Simulation summary

Q: What does r²SCAN give for monoclinic Sn6SSeTe4 (space group Cm, #8) (remark: doubtful: it relaxed to a cell whose proportions differ from the given one's by over 8%)?
A: The calculated Eg^dir is 0.871 eV.

Task: estimate the HSE result for rhombohedral YNa2KCl6 (space group R3, #146) (under biaxial strain of -3% in the (0001) plane).
Answer: calculated Eg^dir 6.851 eV, strain energy Es 5.885 meV per atom and mean biaxial stress (tension positive) -1.010 GPa

Task: estimate the HSE result for LiCd2GaTe4 (space group I-42m).
Answer: calculated Eg^dir 2.171 eV and directional harmonic mean hole mass ⟨1/mh*⟩⁻¹ 0.310 mₑ

Task: estimate the AK13 result for cubic MoZnBa2O6 (space group Fm-3m, #225).
Answer: calculated Eg^dir 2.720 eV